{"compound": "bare rutile SnO2(110)", "system": "ordered monolayer of the carboxylic acid C12H24O3 (R-COOH → RCOO* + H*, R = 11-hydroxyundecyl, H* on a surface anion)", "method": "r2SCAN+rVV10 on rev-vdW-DF2 geometries", "remark": "not checked against measurements; sensitive to the slab's thickness; a small difference, which magnifies errors; at one density or more, not every molecule is bonded to the surface; at one density or more, protons moved, so the layer isn't quite the equation's product", "ΔE_rxn per additional molecule for a coverage change from 3.11 to 4.66 nm⁻² (exothermic if negative) [eV]": -2.0}